Simulation summary

- bilayer of ZrSSe (S-Zr-Se from the bottom) in AbC AcB stacking, stacking listed bottom to top, anions in uppercase: rev-vdW-DF2 with spin-orbit coupling (remark: not checked against measurements) valence band maximum at the Γ point with respect to the top-surface vacuum level -5.857 eV, projected weight of the highest-energy valence band state on layer 1 from the bottom 58 %, projected weight of the highest-energy valence band state on layer 2 from the bottom 42 %, M-point conduction-band minimum (CBM) measured from the upper-surface vacuum level -5.388 eV, contribution of layer 1 from the bottom to the conduction band minimum 17 %, contribution of layer 2 from the bottom to the conduction band minimum 83 %
- a bilayer of H-MoSeTe (Se-Mo-Te from the bottom) in AbA CaC stacking, sites lettered from the bottom, anions in capitals: r2SCAN+rVV10 (remark: not checked against measurements) absolute K-point VBM position (referenced to the vacuum above) -4.273 eV, projected weight of the highest-energy valence band state on layer 1 from the bottom 99 %, projected weight of the highest-energy valence band state on layer 2 from the bottom 1 %, E_CBM(K) − E_vac (top side) -3.573 eV, contribution of layer 1 from the bottom to the conduction band minimum 0.00 %, contribution of layer 2 from the bottom to the conduction band minimum 100 %
- an NbOI2-type monolayer of TaOBr2, relaxed from a polar start: PBEsol with spin-orbit coupling (remark: not checked against measurements; it has no polar well) valence band maximum relative to the vacuum above (at X) -5.360 eV, E_CBM(Y) − E_vac (top side) -4.516 eV
- bilayer of HfSSe (S-Hf-Se from the bottom) on HfSSe (Se-Hf-S from the bottom) in AcB CbA stacking, stacking listed bottom to top, anions in uppercase: LDA (remark: not checked against measurements) VBM energy with the top-side vacuum level set to zero -5.795 eV, conduction-band minimum (CBM) measured from the upper-surface vacuum level -5.510 eV